Q: What does r²SCAN give for BaGeP2S8 [C2/m] (remark: without LO-TO splitting)?
A: The ω_max(Γ) is 602 cm⁻¹.